compound & symmetry & system & theory & remark & specific surface energy [J m⁻²] & expt. \\
\hline
In₃N₂As(100) surface & Imm2 & 7.5 Å thin film & LDA & doubtful: it includes the strain energy of another functional's geometry & 0.96 & - \\
tantalum digermanide (TaGe₂) & P6₂22 & (0001) facet, 6.7 Å thin film & PBE & doubtful: it includes the strain energy of another functional's geometry & 1.76 & - \\
tetragonal zirconium oxide(100) surface & - & 7.2 Å thin film & PBEsol & - & 1.11 & ZrO2 (tetragonal, P42/nmc): mean surface energy 0.9 J/m² (powder, nanostructure, surface enthalpy, nanocrystalline, area from XRD crystallite size, oxide melt solution calorimetry) \\
HfTi₂N₃(110) surface & I4/mmm & 4.3 Å thin film & PBEsol & - & 1.60 & - \\
AuCu & P-6m2 & (11-20) surface, 5.7 Å film & r2SCAN & - & 1.14 & - \\
Sn₄PbS₃Te₂(11-20) surface & R3m & 6.5 Å thin film & PW91 & doubtful: it includes the strain energy of another functional's geometry & 0.41 & - \\
Cu₂ZnPbS₄(100) surface & I-4 & 8.3 Å thin film & revPBE+D3(BJ) & doubtful: it includes the strain energy of another functional's geometry & 0.72 & - \\
lithium indate (LiInO₂) & R-3m & (11-20) facet, 6.4 Å thin film & LDA & doubtful: it includes the strain energy of another functional's geometry & 1.56 & - \\
MnFe6 & C2/m & (001) surface, 16.9 Å film & SevenNet-l3i5 (machine-learned potential) & - & 2.64 & - \\
gallium sesquitelluride (Ga₂Te₃) & Cc & (010) facet, 19.3 Å thin film & PBEsol+D3 & doubtful: it includes the strain energy of another functional's geometry & 0.45 & - \\
Pt₂Al₃(10-10) surface & P-3m1 & 11.0 Å thin film & MEAM (force field) & - & 1.55 & - \\
Sc₂PtZn(110) surface & Fm-3m & 4.6 Å thin film & PET-OMAD-S (machine-learned potential) & - & 1.19 & - \\
GaAl₄P₄As(11-20) surface & R3m & 7.8 Å thin film & PET-MAD-S 1.6+D3(BJ) (machine-learned potential) & - & 1.08 & - \\
AlNbO4 & Pnc2 & (010) surface, 6.9 Å film & PBEsol & - & 1.81 & - \\
LiCoAs & P4/nmm & (001) surface, 18.2 Å film & r2SCAN & - & 0.43 & - \\
Sn₂SSe(11-20) surface & R-3m & 4.1 Å thin film & PET-OMAD-S (machine-learned potential) & - & 0.21 & - \\